First-principles data

Task: estimate the r²SCAN result for an O atom (bonded to 1 Ga and 2 Zn; to 1 In, 1 Ga and 2 Zn without the defect; 3.35 Å from the defect) at interstitial H (charge -1; as a hydroxyl; nearest metals Zn at 2.4 Å, In at 2.7 Å, In at 2.8 Å, Zn at 2.9 Å and In at 2.9 Å) in low-density a-InGaZnO$_4$ (ρ = 4.75 g/cm³) (remark: not checked against measurements; a learned potential made the glass; metals trap two of the electrons, and in HSE06 such forms are almost never as stable as charge +1; includes a lasting rearrangement of the glass; without the cell's charged background, about 0.2 eV higher per unit of positive charge; with the core hole its sign may differ).
Answer: initial-state O 1s binding-energy shift (relative to its element's mean in the defect-free film) 0.36 eV and initial-state O 1s binding-energy shift (relative to the same atom without the defect) 0.02 eV